First-principles data

Crystal, Symmetry, Theory, Volume per atom [A^3/atom]
monoclinic Zn4AsPN6, #8, DFT-r2SCAN, 11